Task: estimate the HSE06 ΔSCF on r²SCAN+rVV10 geometries result for a Si atom (in C3H9Si; bonded to 3 C, and to O of the surface) of reacted SiMe3Cl (split into C3H9Si (on O) and Cl (on Al)) on bare amorphous Al2O3 (coverage 0.90 per nm²) (remark: not checked against measurements; one small patch, and a learned potential made the glass; other products may be lower).
Answer: core-level Si 2p3/2 binding-energy shift (relative to Si bonded to 3 C and Cl in gaseous SiMe3Cl) -0.27 eV

Q: What does RPBE on r²SCAN geometries give for gallium interstitial in amorphous WN (inserted into the largest voids, then relaxed, average over sites) (remark: the same calculation in r2SCAN missed its lab check; a learned potential made the glass; some hops end in hardly any well; the glass settled further at some sites; a lower path may be missing; an estimate, as the glass settled further at some sites; other atoms move most in some hops; single hops understate the barrier to diffusion)?
A: The solution energy at the easiest hop's saddle (against bulk Ga) is 2.83 eV.